First-principles data

crystal, space group, method, result
BiCa2Ba2SbN, I4mm, r2SCAN+rVV10, reflectance at a wavelength of 450 nm 28 %; reflectance at a wavelength of 550 nm 25 %; reflectance at a wavelength of 633 nm 18 %; reflectance at a wavelength of 650 nm 17 %
OsCoCe, Imma, r2SCAN, 5d orbital population per Os atom (occupied states) 6.9; EF-referenced center of mass of the occupied Os 5d partial DOS -2.88 eV